First-principles data

r2SCAN+rVV10 run on DyTbCl₃ (C2/m) finished: V/N = 25.4 Å³/atom
r2SCAN+rVV10 run on AuSr₂Te (Cmcm) finished: V/N = 33.4 Å³/atom
r2SCAN run on ZnIr₃La₂Sb₄ (P4̄m2) finished: V/N = 22.3 Å³/atom
r2SCAN run on RhSF (P21/c) finished: V/N = 14.4 Å³/atom
r2SCAN+U run on FeCu₃K₂F₁₂ (P1) finished: V/N = 15.0 Å³/atom
r2SCAN run on ZnPtIrTi (F4̄3m) finished: V/N = 14.5 Å³/atom
r2SCAN run on SnSc₃CN (P3̄m1) finished: V/N = 15.8 Å³/atom
r2SCAN+rVV10 run on RhAc₂Br (R3̄m) finished: V/N = 32.8 Å³/atom
r2SCAN+rVV10 run on Bi₄AuPd (I4/mcm) finished: V/N = 25.4 Å³/atom
r2SCAN+U run on AlVO3 (Pnma) finished: V/N = 8.9 Å³/atom
r2SCAN+U run on Al₁₅Fe₉O₃₂ (C2) finished: V/N = 9.8 Å³/atom
r2SCAN run on Ag₅Cu (P4/mmm) finished: V/N = 16.3 Å³/atom
r2SCAN run on HfScSe₃ (C2/m) finished: V/N = 23.4 Å³/atom
r2SCAN+rVV10 run on SeF (P1) finished: V/N = 21.7 Å³/atom
r2SCAN run on AgGe2O2(AsO4) (C2/c) finished: V/N = 13.4 Å³/atom
r2SCAN run on ScNd₂Si₂ (P4/mbm) finished: V/N = 24.2 Å³/atom